compound & symmetry & case & functional & remark & result & experiment \\
\hline
Na4H3F & Pm-3m & - & PET-MAD-S 1.6 (machine-learned potential) & - & E$_{f}$ -0.9 eV atom⁻¹ & - \\
SnZrHf$_{2}$O$_{8}$ & Fmm2 & neutral antisite zirconium on the hafnium sublattice ($\mathrm{Zr_{Hf}}$), 24-atom cell & PBE0@PBE & - & calculated largest energy gap near the Fermi level 6.266 eV; calculated occupied-unoccupied gap 6.266 eV & - \\
WMo3N4 & P-6m2 & (11-20) surface, 4.3 Å film & DFT (PBEsol) & - & vacuum work function 4.2 eV & - \\
Cr2CO & P-6m2 & (11-20) surface, 8.2 Å film & DFT (PBE) & doubtful & surface energy 1.9 J m⁻² & - \\
PdTeSe & P3m1 & - & PET-OMAD-S (machine-learned potential) & - & V/N 21 A^3/atom & - \\
Al$_{2}$InPAs$_{2}$(100) slab & Imm2 & 6.1 Å film & DFT (PBE) & - & average nearest-neighbor distance 2.463 Å; slab thickness between the outermost nuclei 4.774 Å; separation of the closest pair of atoms 2.372 Å & - \\
BP & Fm-3m & - & r2SCAN meta-GGA & - & DOS within ~0.4 eV of E$_{F}$ 0.309 states/eV per atom & - \\
GaAlSbBi & R3m & - & DFT (PBE) & - & lowest zone-center optical phonon frequency (negative if imaginary) 36.36 cm⁻¹ & - \\
molybdenum phosphide(11$\bar{2}$0) slab & P$\bar{6}$m2 & 9.7 Å film & rev-vdW-DF2 & - & DOS within ~0.2 eV of E$_{F}$ 0.910 states/eV per atom & - \\
indium(III) nitride(11$\bar{2}$0) slab & - & 7.0 Å film & HSE06 hybrid DFT & - & calculated energy band gap 1.3 eV & bulk InN (P63mc): band gap 0.7 eV (300 K, direct) \\
lithium hexafluorohafnate & P$\bar{3}$1m & - & DFT (PBE) & - & calculated energy band gap 7.7 eV & - \\
GaIn$_{2}$AsSb$_{2}$(11$\bar{2}$0) slab & P3m1 & 9.0 Å film & DFT (PBEsol) & doubtful: it includes the strain energy of another functional's geometry & surface energy 0.5 J m⁻² & - \\
palladium diselenide & Pa$\bar{3}$ & neutral antisite palladium on the selenium sublattice ($\mathrm{Pd_{Se}}$), 24-atom cell, Pd-rich & DFT (PBEsol) & - & energy of formation 0.5 eV & - \\
ordered Mg$_{0.8}$Zn$_{0.2}$O(010) slab & Immm & 8.4 Å film & DFT-LDA & - & CBM depth below vacuum 2.1 eV & - \\
ordered W$_{0.5}$Mo$_{0.5}$Te$_{0.75}$S$_{0.25}$Se & Pm & - & revTPSS & - & calculated energy band gap 0.7 eV & - \\
Ga$_{3}$SbS$_{4}$ & I4/mmm & - & SevenNet-0 (machine-learned potential) & - & lowest zone-center optical phonon frequency (negative if imaginary) -127.3 cm⁻¹ & - \\
CdI2-type hafnium disulphide & - & free-standing 2D crystal, 1 layer & r2SCAN meta-GGA & - & calculated minimum direct band gap 2.410 eV & - \\
lanthanum hexaboride & Pm$\bar{3}$m & neutral vacant lanthanum site ($\mathrm{Va_{La}}$), 28-atom cell, B-rich & DFT-LDA & doubtful: it includes the strain energy of another functional's geometry & energy of formation 0.9 eV & - \\
AlB2-type yttrium diboride & - & substitutional zirconium on the yttrium site ($\mathrm{Zr_{Y}}$), 1 in 8 & DFT (PBEsol) & - & DOS within ~0.4 eV of E$_{F}$ 0.316 states/eV per atom & - \\
AlGaAu(11$\bar{2}$0) slab & R$\bar{3}$m & 8.5 Å film & PET-MAD-S 1.6 (machine-learned potential) & - & surface energy 1.1 J m⁻² & - \\
aluminum nitride(11$\bar{2}$0) slab & - & 9.4 Å film & PBE0@PBE & - & E$_{vac}$ − E$_{VBM}$ 7.1 eV & AlN (P63mc): ionisation energy 9.5 eV (air-exposed epitaxial film, unchanged after sputter and anneal, synchrotron ARUPS) \\
lanthanum gallate & - & thin (100)-oriented layer, about 8 Å thick, with Se for the outermost O & DFT (PBEsol) & - & CBM depth below vacuum 4.8 eV & - \\
3R-zirconium dichloride & R3m & free-standing 2D crystal, 2 layers & PBE+rVV10L & - & E$_{vac}$ − E$_{VBM}$ 4.0 eV & - \\
Ru2Co5Ge2Si2 & P3m1 & - & DFT (PBEsol) & - & calculated energy band gap 0.0 eV & - \\
ordered Sn$_{2}$Si$_{0.5}$Ge$_{0.5}$C$_{2}$ & I$\bar{4}$ & - & HSE06 hybrid DFT & - & calculated energy band gap 1.4 eV & - \\
HfPtSi & F-43m & (110) surface, 4.3 Å film & DFT (PBE) & - & CBM depth below vacuum 3.9 eV & - \\
In3PAsSb & P3m1 & (11-20) surface, 8.7 Å film & SevenNet-0 (machine-learned potential) & - & surface energy 0.4 J m⁻² & - \\
BaSrBiCl & P4/mmm & (110) surface, 6.6 Å film & DFT (PBEsol) & - & calculated minimum direct band gap 0.626 eV & - \\
PdSn & Pnma & (010) surface, 6.0 Å film & DFT (PBE) & - & average nearest-neighbor distance 2.678 Å; slab thickness between the outermost nuclei 3.917 Å; separation of the closest pair of atoms 2.664 Å & - \\
WTaTe$_{2}$S$_{2}$ & - & free-standing 2D crystal & LDA+SOC & doubtful & vacuum work function 5.2 eV & - \\
Si$_{2}$CGe & R3m & - & r2SCAN meta-GGA & - & a-axis lattice constant 3.454 Å; c lattice constant 17.65 Å & - \\
TaSe2 & P63/mmc & neutral Ta vacancy, 24-atom cell, Se-rich & MACE-MPA-0 (machine-learned potential) & doubtful: it includes the strain energy of another functional's geometry & energy of formation 1.3 eV & - \\